Calculated properties

| crystal | space group | system | functional | remark | result |
|---|---|---|---|---|---|
| HfF3 adsorbed on Hf/N-terminated HfN(100) | - | - | r2SCAN+rVV10//rev-vdW-DF2 | the same calculation in rev-vdW-DF2 missed its lab check on binding energies | harmonic free energy of adsorption at 10 Pa (200 °C) -2.78 eV; harmonic free energy of adsorption at 10 Pa (300 °C) -2.50 eV; harmonic free energy of adsorption at 10 Pa (400 °C) -2.22 eV |
| silicon nitride Si-N scission by HF$_{2}$⁻ with NH$_{4}$⁺ (aqueous, cluster model Si(NHSiH$_{3}$)(NH$_{2}$)$_{2}$-NH$_{2}$) | - | microsolvated by 3 additional H2O, c(preassociated etchant) = 1 mol/L, associative path | ωB97M-V/SMD//B3LYP-D4 | this method missed its lab check; the change with temperature is unreliable; ωB97M-V's Si-N barriers are far below those from measured etch rates | Gibbs energy barrier at 80 °C (largest rise from the reactants or any minimum reached first) 30.6 kJ/mol; log10 of the Eyring rate per bond in s⁻¹ (80 °C, 1 mol/L of preassociated etchant) 8.3 |
| NH$_{2}$/H-terminated Si(100)-(2×1) (one of each per dimer, all NH$_{2}$ on the same side of the dimer row) | - | Si atom (in SiH3; bonded to 3 H, and to N of the surface) of reacted Si2H6 (split into H5NSi (with NH2 from the slab, with no bond to the surface) and SiH3 (on Si)), adsorbed at an areal density of 0.85/nm² | HSE06 ΔSCF on r2SCAN+rVV10 geometries | its lab check passed, but had no case like this; other products may be lower | core-level Si 2p3/2 binding energy (from the vacuum level of the adsorbate-free surface, calibrated to one measured line) 105.44 eV; core-level Si 2p3/2 binding-energy shift (relative to the substrate's own line) 2.09 eV |
| W | Pm$\bar{3}$n, cubic | He at an interstitial site (He$_{\mathrm{i}}$), most stable position, He coordination: 4 W | r²SCAN | - | vibrational energy ħω of He in the fixed host (lowest of three modes) 52 meV; vibrational energy ħω of He in the fixed host (middle of three modes) 52 meV; vibrational energy ħω of He in the fixed host (highest of three modes) 84 meV |
| vacant O site with F introduced at the defect near the boundary between Al$_{2}$O$_{3}$ and (001)-oriented Ge | - | depth 0.4 Å into a-Al$_{2}$O$_{3}$ above interface 1, the upper Ge(001) face | r²SCAN | one site in one model; includes a wider rearrangement of the stack; not checked against measurements | binding energy (positive if bound) relative to a free F atom (charge 0 before and after) 4.58 eV; binding energy (positive if bound) relative to a free F atom (Fermi level at the VBM of Ge) 4.79 eV; binding energy (positive if bound) relative to a free F atom (Fermi level at mid-gap of Ge) 4.66 eV |
| gas-phase dissociation NiF(iPr-amd)⁺ → NiF⁺ + iPr-amd | - | iPr-amd: N,N'-diisopropylacetamidinato | ωB97M-V//ωB97X-D3(BJ) | not checked against measurements; a ground state's spin is unsure | dissociation energy at 0 K 5.46 eV |
| SiGe (F-43m) with V on 3.12% of the Si sites (7.3×10²⁰ cm⁻³) | - | ordered alloy, periodic array of neutral dopants, at the undoped r2SCAN lattice, no spin-orbit coupling | LAK on r2SCAN geometries | not checked against measurements | Fermi level below the valence band edge (undoped host with as many holes in rigid bands) 0.289 eV; density of states at the Fermi level (undoped host with as many holes in rigid bands) 4.1e+21 per eV per cm³ |
| theta-Al2O3 | C2/m | S on O's site next to a vacancy of O, in the lowest form on its migration path | HSE06 | a rival form or path lies close; not checked against measurements | lowest principal value of the elastic dipole (positive if it expands the crystal) (charge +2, Fermi level at the valence band top) 13.3 eV; middle principal value of the elastic dipole (positive if it expands the crystal) (charge +2, Fermi level at the valence band top) 20.0 eV; highest principal value of the elastic dipole (positive if it expands the crystal) (charge +2, Fermi level at the valence band top) 30.9 eV |
| α-cristobalite SiO2(101) with 4.9 single silanols per nm² | - | reaction O-H* + Ta(NtBu)(NEtMe)3 → O-Ta(NtBu)(NEtMe)2* + HNEtMe (first ligand exchange), 1.63 nm² cell | r2SCAN+rVV10 | - | length of the new Ta-O bond in the product 1.94 Å |
| amorphous SiOCN (hydrogen content 11 at.%, cell composition Si$_{40}$O$_{40}$N$_{18}$C$_{10}$H$_{14}$) | - | reaction Si-O + HBr → Si-Br + H-O of one molecule with one Si-O bond, post-reaction structure for one scissile bond (1.63 Å, chosen for a low TS), attacked Si center bound to 4 O, leaving-group O to 2 Si at 156° to the scissile bond | r2SCAN+rVV10 | the glass is a bond-switching model | Bader charge of the attacked Si 3.10 e; Bader charge of the leaving O -1.49 e; Bader charge of the molecule's Br -0.67 e; Bader charge of the transferred H 0.68 e |
| the aqueous oxidation of the Ge-Ge bond of GeH3-GeH3 (a cluster model of germanium) by H2O2 with HF | - | 3 further explicit waters, etchant at 1 mol/L, its parts already together, one-step oxidation | LC-ωPBE-D3(BJ)/SMD//B3LYP-D4 | this method missed its lab check; B3LYP-D4 and ωB97M-V disagree, so the saddle may be misplaced; ωB97M-V's barriers for Ge and SiGe are far above those from measured etch rates | Gibbs energy barrier at 25 °C (largest rise from the reactants or any minimum reached first) 196.6 kJ/mol; log10 of the Eyring rate per bond in s⁻¹ (25 °C, 1 mol/L of preassociated etchant) -21.7 |
| Si2N2O | Cmc21 | C on N's site next to P on Si's site, charge -1, spin 1/2, about C1 symmetry, nucleus: N with 2 Si at 1.72 to 1.73 Å and 1 P at 1.74 Å, 1.74 Å from the atom with the most spin | HSE06 | this charge is never the stable one | isotropic ¹⁴N hyperfine coupling a 24.1 MHz; axial ¹⁴N hyperfine coupling b (A∥ = a + 2b) 1.57 MHz; quadrupole coupling eQVzz/h of ¹⁴N -2.98 MHz; field-gradient asymmetry η 0.61; net spin on the atom (in its Voronoi cell) 0.041 electrons; net s spin on the atom (in its PAW sphere) 0.007 electrons |
| monoclinic HfO$_{2}$ | - | W dopant on a Hf site neighboring an O vacancy defect (WHf–VO), O site surrounded by 3 Hf atoms averaging 2.08 Å away, m$_{tot}$(q = -1) = 3 μB, m$_{tot}$(q = -2) = 2 μB | HSE06 | the spin is unsure | mass-weighted displacement ΔQ between the charge states (-1/-2) 2.93 amu^½ Å; largest displacement of an atom between the charge states (-1/-2) 0.17 Å |
| Ge(111) surface with each topmost Ge atom bonded to one F atom | - | etch step (*Ge)3GeF + H(g) → (*Ge)2GeHF + *Ge• (H• breaking the Ge-Ge back bond), lateral cell size: 1.25 nm² | HSE06-D3(BJ)//r2SCAN+rVV10 | a structure isn't fully relaxed; its k-points omit Γ, so the gap may be too wide | calculated gap of the thin slab with its surface states (before the step) 1.72 eV; highest occupied level of the slab (before the step, relative to vacuum) -7.72 eV; lowest unoccupied level of the slab (before the step, relative to vacuum) -6.00 eV |
| amorphous 5:1:6 indium-gallium-zinc oxide | - | O atom (bonded to 2 In and 1 Zn; 3.39 Å from the defect) at two interstitial H from a split H2 (charge 0; as one H on metal and a hydroxyl; the metals nearest to either H are Zn at 1.7 Å, Zn at 1.8 Å, In at 2.7 Å, Zn at 2.7 Å and Zn at 2.7 Å) | r²SCAN | not checked against measurements; a learned potential made the glass; with the core hole its sign may differ | initial-state O 1s binding-energy shift (relative to its element's mean in the defect-free film) -0.32 eV; initial-state O 1s binding-energy shift (relative to the same atom without the defect) 0.09 eV |
| AlSb | F$\bar{4}$3m, cubic | struck Al lattice atom, individual trajectory, 144-atom cell, T = 0 K, struck atom bound to 4 Sb atoms and given 14.3 eV of kinetic energy, directed about 3° from [100] and 53° from the direction of a bonding partner, Sb atom 4.7 Å forward along the recoil axis at a lateral offset of 2.0 Å | HSE06 on r2SCAN geometries | not checked against measurements; run without spin, though a magnetic state lies lower | energy stored in the relaxed damage 5.30 eV |
| P on Si's site with added H near the interface of nitrided SiO2 on the polar faces of 4H-SiC | - | Si-face 4H-SiC(0001)/nitrided SiO$_{2}$ interface 1, 5.8 Å on the 4H-SiC side | HSE06 | one site in one model; not checked against measurements | binding energy (positive if bound) relative to a free H atom (charge +1 before and after) -0.32 eV; binding energy (positive if bound) relative to a free H atom (Fermi level at mid-gap of 4H-SiC) 0.13 eV; binding energy (positive if bound) relative to a free H atom (Fermi level at the CBM of 4H-SiC) 1.70 eV |
| diamond (C) | - | Ge at a substitutional site neighboring a C self-interstitial (Ge$_{\mathrm{C}}$–C$_{\mathrm{i}}$), charge +1, spin 1/2, about C1 symmetry, nucleus: C with 3 C at 1.30 to 1.39 Å, part of the defect, 1.3 Å from the atom with the most spin | HSE06 | - | isotropic ¹³C hyperfine coupling a -6.83 MHz; axial ¹³C hyperfine coupling b (A∥ = a + 2b) 13.0 MHz; net spin on the atom (in its Voronoi cell) 0.110 electrons; net s spin on the atom (in its PAW sphere) 0.001 electrons; net p spin on the atom (in its PAW sphere) 0.062 electrons |
| AlN with dual cation substitution by Mg (4.17%) and Ge (4.17%) in the layered-hexagonal (h-BN-type) phase, layers held planar | - | unstressed, disorder represented by a single Al$_{44}$Mg$_{2}$Ge$_{2}$N$_{48}$ quasirandom cell | r2SCAN+rVV10 | - | volume per cation site 19.59 Å³; c/a ratio 1.260 |
| β-Si3N4(0001) with 6.0 NH2 and 6.0 NH per nm² | - | reaction N-H* + Ge(OEt)4 → N-Ge(OEt)3* + EtOH (first ligand exchange), 1.50 nm² cell | transition-state theory on HSE06-D3(BJ)//r2SCAN+rVV10 | r2SCAN+rVV10 missed its lab check on barriers | log10 of the rate constant of crossing the barrier in s⁻¹ (from the adsorbed state, 100 °C) 6.7; log10 of the rate constant of crossing the barrier in s⁻¹ (from the adsorbed state, 200 °C) 8.0; log10 of the rate constant of crossing the barrier in s⁻¹ (from the adsorbed state, 300 °C) 8.9; log10 of the rate constant of crossing the barrier in s⁻¹ (from the adsorbed state, 400 °C) 9.5 |
| Mo | Im$\bar{3}$m, cubic | Ta_Mo + N_i defect complex, 108 atoms in the defect-free supercell | RPBE on rescaled r2SCAN geometries | not checked against measurements | binding energy (of the most stable configuration found, positive if they attract) 0.233 eV |
| adsorbed cyclo-C(CH$_{3}$)CH$_{2}$CH$_{2}$CH$_{2}$CH on the (100) surface of iridium | - | - | detailed balance with unit sticking on r2SCAN+rVV10//rev-vdW-DF2 | the same calculation in rev-vdW-DF2 missed its lab check on binding energies | log10 of the desorption rate constant in s⁻¹ (200 °C) -4.5; log10 of the desorption rate constant in s⁻¹ (300 °C) -0.5; log10 of the desorption rate constant in s⁻¹ (400 °C) 2.2 |
| amorphous 1:4:1 indium-gallium-zinc oxide | - | In atom (bonded to 6 O; 2.84 Å from the defect) at interstitial H (charge +1; as a hydroxyl; nearest metals Zn at 2.4 Å, Ga at 2.5 Å, Ga at 2.5 Å, In at 2.7 Å and In at 2.8 Å) | r²SCAN | not checked against measurements; a learned potential made the glass; without the cell's charged background, about 0.2 eV higher per unit of positive charge; with the core hole its sign may differ | initial-state In 1s binding-energy shift (relative to its element's mean in the defect-free film) 0.05 eV; initial-state In 1s binding-energy shift (relative to the same atom without the defect) 0.35 eV |
| 3C-SiC | - | B dopant on a Si site neighboring a C vacancy defect (BSi–VC), 3C polytype, charge +1, C3v symmetry, local vibrational mode: the only one, mostly of atoms other than the defect's B, 2-fold degenerate, in a phonon gap | r²SCAN | - | share of the mode's kinetic energy (on a C 1.64 Å from the defect's B, the highest in share of 3 such) 0.19; share of the mode's kinetic energy (on a C 1.64 Å from the defect's B, the 2nd highest in share of 3 such) 0.18; share of the mode's kinetic energy (on a C 1.64 Å from the defect's B, the 3rd highest in share of 3 such) 0.14; share of the mode's kinetic energy (on a nearby C, the higher in share of 2 such) 0.06; share of the mode's kinetic energy (on a nearby C, the lower in share of 2 such) 0.05; share of the mode's kinetic energy (on the defect's B) 0.05 |